1. V_Ga near the interface of HfO₂ with the (0001) face of GaN, in GaN, 4.2 Å from interface 2 (GaN (0001̄), N face, against HfO₂), 4 N neighbours: r²SCAN (remark: one site in one model; the defect moves or rebonds away from this site; the same calculation in HSE06 missed its lab check) effective correlation energy U_eff at charge state +1 -0.55 eV, effective correlation energy U_eff at charge state 0 0.76 eV
2. interstitial O in amorphous In-Ga-Zn-O with an In:Ga:Zn atomic ratio of 2:1:3, at a site where it rests at charge 0 as a peroxide ion, with O bonded to Zn at 1.98 Å, Zn at 2.06 Å, Zn at 2.07 Å, and O bonded to Zn at 1.92 Å, In at 2.20 Å: HSE06 (relaxed in HSE06) (remark: a learned potential made the glass; not checked against measurements, and a related check on crystals missed; one site in one model) correlation energy U -0.74 eV
3. oxygen vacancy near the interface between amorphous Al₂O₃ and ZnO(112̄0), depth in ZnO = 0.5 Å relative to interface 1, first-shell neighbours 1×Al, 3×Zn: TASK (remark: one site in one model; the same calculation in HSE06 missed its lab check) effective correlation energy U_eff at charge state +1 -0.51 eV
4. near-interface C vacancy at nitrided SiO₂ on the polar faces of 4H-SiC, 3.2 Å into the 4H-SiC from interface 2, the C face, (000-1), of 4H-SiC against nitrided SiO2, at a site bonded to 4 Si: HSE06 (remark: one site in one model; includes a wider rearrangement of the stack; the carrier is trapped on other atoms nearby; involves a charge that breaks a bond of the interface's own; this method missed its lab check) effective correlation energy U_eff at charge state 0 1.22 eV, effective correlation energy U_eff at charge state -1 0.63 eV
5. arsenic vacancy near the HfO₂/GaAs(110) interface, 5.0 Å deep in GaAs, measured from interface 1 (upper (110) face of GaAs against HfO₂), 4 Ga neighbours: HISS (remark: one site in one model; the same calculation in HSE06 missed its lab check) effective correlation energy U_eff at charge state +2 -0.29 eV, effective correlation energy U_eff at charge state +1 1.05 eV, effective correlation energy U_eff at charge state 0 0.03 eV
6. Zn on Hf's site near the interface of amorphous HfO2 on amorphous InGaZn4O7, 1.9 Å into the amorphous HfO2 from interface 2, at a site bonded to 8 O: TASK (remark: one site in one model; includes a wider rearrangement of the stack; involves a charge at which the stack's own anions bond to each other; not converged with the cell's size; a charge may be bound only by the small cell; the same calculation in HSE06 missed its lab check) effective correlation energy U_eff at charge state -1 -1.18 eV
7. V_Al near the interfaces of Si₃N₄ on polar-terminated Al₀.₂₅Ga₀.₇₅N, in Al₀.₂₅Ga₀.₇₅N, 3.9 Å from interface 2 (Al₀.₂₅Ga₀.₇₅N (0001̄), N face, against Si₃N₄), 4 N neighbours: TASK (remark: one site in one model; a nearby site is lower; a lower state of another sort isn't counted; the same calculation in HSE06 missed its lab check) effective correlation energy U_eff at charge state -1 0.59 eV
8. H_i near the a-Al₂O₃/bixbyite In₂O₃(001) interface, host a-Al₂O₃, depth from interface 2: 4.9 Å, bonded neighbors: 1 O at q = +1, 2 Al at q = -1: HISS (remark: one site in one model; its depth differs with its charge; the same calculation in HSE06 missed its lab check) effective correlation energy U_eff at charge state 0 -3.27 eV